Computed values

With HSE06 on r2SCAN geometries, we obtain for an O atom (bonded to 3 Ga; 2.63 Å from the defect) at an O vacancy (charge 0; the missing O was bonded to 3 Ga; nearest metals Ga at 1.4 Å, Ga at 1.6 Å, Ga at 2.6 Å, Ga at 3.3 Å and Ga at 3.3 Å) in a-Ga-Zn-O (cation ratio Ga:Zn = 5:1) (remark: such values missed their lab check; a learned potential made the glass; includes a lasting rearrangement of the glass) a quadrupole coupling C_Q of ¹⁷O of 5.73 MHz.
Calculations on an O atom (bonded to 3 Ga; 3.19 Å from the defect) at an O vacancy (charge +2; the missing O was bonded to 3 Ga; nearest metals Ga at 1.9 Å, Ga at 1.9 Å, Ga at 2.0 Å, Ga at 3.5 Å and Ga at 3.6 Å) in a-In-Ga-O (cation ratio In:Ga = 1:5) with LAK on r2SCAN geometries (remark: such values missed their lab check; a learned potential made the glass) yield a quadrupole coupling C_Q of ¹⁷O of 6.35 MHz.
Calculations on an O atom (bonded to 3 In and 1 Ga; 3.52 Å from the defect) at an O vacancy (charge 0; the missing O was bonded to 3 In; nearest metals In at 1.9 Å, In at 1.9 Å, In at 2.5 Å, In at 3.0 Å and Ga at 3.4 Å) in non-crystalline In–Ga–Zn oxide with [In]:[Ga]:[Zn] = 3:2:1 with DFT-r2SCAN (remark: such values missed their lab check; a learned potential made the glass) yield a quadrupole coupling C_Q of ¹⁷O of -2.27 MHz and a field-gradient asymmetry η of 0.68.
Calculations on an O atom (bonded to 2 In and 1 Ga; 2.95 Å from the defect) at an O vacancy (charge 0; the missing O was bonded to 1 In and 2 Ga; nearest metals Ga at 1.5 Å, In at 1.5 Å, Ga at 2.5 Å, Ga at 3.3 Å and In at 3.4 Å) in amorphous In-Ga oxide (In:Ga = 1:2) with DFT-r2SCAN (remark: such values missed their lab check; a learned potential made the glass) yield a quadrupole coupling C_Q of ¹⁷O of 5.39 MHz and a field-gradient asymmetry η of 0.30.
With DFT-r2SCAN, we obtain for an O atom (bonded to 2 In and 1 Ga at 1.83 to 2.14 Å) in non-crystalline In–Ga–Zn oxide with [In]:[Ga]:[Zn] = 2:3:1 (quenched sample no. 5, free of defects) (remark: such values missed their lab check; a learned potential made the glass) a quadrupole coupling C_Q of ¹⁷O of 4.10 MHz and a field-gradient asymmetry η of 0.88.
Calculations on an O atom (bonded to 2 In and 1 Ga at 1.87 to 2.11 Å) in a-In-Ga-O (cation ratio In:Ga = 2:1) (quenched sample no. 6, free of defects) with DFT-r2SCAN (remark: such values missed their lab check; a learned potential made the glass) yield a quadrupole coupling C_Q of ¹⁷O of 4.55 MHz and a field-gradient asymmetry η of 0.68.
With LAK on r2SCAN geometries, we obtain for an O atom (bonded to 2 Ga and 1 Zn; 2.78 Å from the defect) at an O vacancy (charge 0; the missing O was bonded to 2 Ga and 1 Zn; nearest metals Ga at 1.2 Å, Ga at 1.7 Å, Zn at 2.7 Å, Ga at 3.1 Å and Zn at 3.3 Å) in a-Ga-Zn-O (cation ratio Ga:Zn = 1:1) (remark: such values missed their lab check; a learned potential made the glass) a quadrupole coupling C_Q of ¹⁷O of 4.88 MHz.
Calculations on an O atom (bonded to 3 In and 1 Zn; 3.42 Å from the defect) at an O vacancy (charge 0; the missing O was bonded to 3 In; nearest metals In at 1.6 Å, In at 1.7 Å, In at 2.0 Å and In at 3.8 Å) in a-In-Zn-O (cation ratio In:Zn = 5:1) with DFT-r2SCAN (remark: such values missed their lab check; a learned potential made the glass) yield a quadrupole coupling C_Q of ¹⁷O of 2.18 MHz and a field-gradient asymmetry η of 0.55.
With DFT-r2SCAN, we obtain for an O atom (bonded to 2 Ga and 1 Zn; 2.83 Å from the defect) at interstitial H (charge -1; as a hydroxyl; nearest metals Ga at 2.4 Å, Zn at 2.7 Å, Ga at 2.8 Å, Ga at 3.0 Å and Ga at 3.0 Å) in a-Ga-Zn-O (cation ratio Ga:Zn = 2:1) (remark: such values missed their lab check; a learned potential made the glass; metals trap two of the electrons) a quadrupole coupling C_Q of ¹⁷O of 5.70 MHz and a field-gradient asymmetry η of 0.39.
With DFT-r2SCAN, we obtain for an O atom (bonded to 2 Ga and 1 Zn; 3.68 Å from the defect) at interstitial H (charge +1; as a hydroxyl; nearest metals Ga at 2.4 Å, In at 2.7 Å, Ga at 3.0 Å, Zn at 3.1 Å and Ga at 3.4 Å) in non-crystalline In–Ga–Zn oxide with [In]:[Ga]:[Zn] = 1:4:1 (remark: such values missed their lab check; a learned potential made the glass) a quadrupole coupling C_Q of ¹⁷O of 5.34 MHz and a field-gradient asymmetry η of 0.26.
Calculations on an O atom (bonded to 1 In and 3 Zn; 2.81 Å from the defect) at an O vacancy holding two H (charge +2; as one H on metal and a hydroxyl; the missing O was bonded to 2 In and 1 Zn; nearest metals Zn at 1.9 Å, In at 2.0 Å, In at 2.0 Å, In at 3.2 Å and Zn at 3.9 Å) in a-In-Zn-O (cation ratio In:Zn = 1:2) with LAK on r2SCAN geometries (remark: such values missed their lab check; a learned potential made the glass; the sign means little, as η is near 1) yield a quadrupole coupling C_Q of ¹⁷O of -2.32 MHz.